{"compound": "GaP (gallium(III) phosphide)", "system": "O dopant on a P site (OP), C3v-symmetric defect, net charge +1", "method": "RPBE at r²SCAN's lattice", "average O–Ga bond length (3 bonds of the defect O, 64-site supercell, single k-point) [Å]": 2.072}
{"compound": "GaAs (gallium(III) arsenide)", "system": "Sn dopant on a Ga site next to an O dopant on an As site (SnGa–OAs), C3v-symmetric defect, net charge 0", "method": "PBEsol at r²SCAN's lattice", "average O–Ga bond length (3 bonds of the defect O, 64-site supercell, single k-point) [Å]": 2.005}